Simulation summary

Crystal & Symmetry & System & Functional & Remark & Result \\
\hline
Ba$_{2}$Pd$_{4}$SbS$_{7}$ & P1, #1 & distant dopant pair & r2SCAN+D3(BJ)-ATM & doubtful & net spin magnetic moment per cell 0.333 μB; largest atomic spin magnetic moment 0.090 μB \\
CsLi$_{2}$H$_{6}$N$_{3}$ & Cmcm, #63 & substitutional Ge on the N site (5-fold site), substituted fraction x = 1/12 & LAK & - & net spin magnetic moment per cell 1 μB; largest atomic spin magnetic moment 0.346 μB \\
Mg$_{2}$SeI$_{2}$ & - & substitutional Cl on the Se site in a sheet, substituted fraction x = 1/9 & PBEsol & doubtful & net spin magnetic moment per cell 0.491 μB; largest atomic spin magnetic moment 0.015 μB \\
Ag$_{3}$NbSe$_{2}$Te$_{2}$ & Cmm2, #35 & neutral Nb-on-Te antisite, supercell size: 32 atoms & PBEsol & - & net spin magnetic moment per cell 3 μB; largest atomic spin magnetic moment 1.480 μB \\
GaAl$_{3}$As$_{4}$ & P3m1, #156 & neutral Al monovacancy (site 5 of 6), supercell size: 64 atoms & r2SCAN & doubtful: the moment doesn't fit the electron count, so bands are partly filled on this k-mesh & net spin magnetic moment per cell 1.193 μB; largest atomic spin magnetic moment 0.313 μB \\
Hf$_{2}$GeSiO$_{8}$ & Cmm2, #35 & substitutional Nb on the Hf site (site 1 of 2), substituted fraction x = 1/8 & r2SCAN & - & net spin magnetic moment per cell 1 μB; largest atomic spin magnetic moment 0.427 μB \\
1T-hafnium disulphide & P$\bar{3}$m1, #164 & substitutional Au on the Hf site, substituted fraction x = 1/9 & optB88-vdW & - & net spin magnetic moment per cell 1 μB; largest atomic spin magnetic moment 0.260 μB \\
TlGaF$_{6}$ & R$\bar{3}$, #148 & neutral F monovacancy, supercell size: 32 atoms & r2SCAN & - & net spin magnetic moment per cell 1 μB; largest atomic spin magnetic moment 0.274 μB \\
FePt$_{2}$Ni & P4/mmm, #123 & substitutional Sn on the Ni site, substituted fraction x = 1/8 & r2SCAN & doubtful & net spin magnetic moment per cell 39.56 μB \\
Na$_{2}$FeSe$_{2}$ & Ibam, #72 & neutral interstitial Fe, supercell size: 30 atoms & PBEsol & not the ground state & net spin magnetic moment per cell 26 μB; largest atomic spin magnetic moment 3.192 μB \\
ScPdNi$_{2}$ & P4/mmm, #123 & substitutional Au on the Pd site, substituted fraction x = 1/8 & PBEsol & doubtful & net spin magnetic moment per cell 3.017 μB \\
Zn$_{2}$SeTe & P3m1, #156 & substitutional Sb on the Te site (site 3 of 4), substituted fraction x = 1/12 & PBEsol & doubtful: the moment doesn't fit the electron count, so bands are partly filled on this k-mesh & net spin magnetic moment per cell 0.502 μB; largest atomic spin magnetic moment 0.064 μB \\